DFT results

tetragonal NbTiC2 (P4/mmm) | GGA-PBEsol | cell volume per atom: 10.5 A^3/atom
monoclinic VTiHfSe6 (Cm), [010] axis strained uniaxially by +3% | HSE06+D3(BJ) | largest atomic spin magnetic moment: 1.739 Bohr magnetons